DFT results

Cs2MnF2Cl4 (No. 139), neutral Mn vacancy defect (VMn), simulation box of 36 atoms by r2SCAN+rVV10 -> total spin magnetic moment of the cell 13 μB, largest on-site spin moment 2.675 μB
V3W3Mo (No. 2), Fe substitutional on Mo (Fe_Mo), 1/4 substitution by HISS -> D(E) averaged from about 0.4 eV below to about 0.4 eV above E_F 0.519 states/eV per atom
RhCu2 (No. 164), (0001) surface, 18.8 Å thick film by PBEsol -> work function φ 5.1 eV
Ba4SeTe3 (Cmmm), P substituting for Se, 1 in 4 by optB86b-vdW (remark: doubtful: it includes the strain energy of another functional's geometry) -> substitutional energy 3.1 eV
TaV2Rh3Ni6 (No. 12) by PET-OMat-S (machine-learned potential) -> transverse acoustic velocity v_T in polycrystalline form 3.198 km/s, θ_D from the mean sound velocity 458.0 K
WPt (No. 38) by BEEF-vdW -> D(E) averaged from about 0.4 eV below to about 0.4 eV above E_F 0.610 states/eV per atom
Au4Ag2Li3 (No. 12) by r2SCAN -> D(E) averaged from about 0.4 eV below to about 0.4 eV above E_F 0.237 states/eV per atom
AuCu2InSn4 (No. 164), (11-20) surface, 10.8 Å thick film by r2SCAN -> surface energy 0.6 J/m²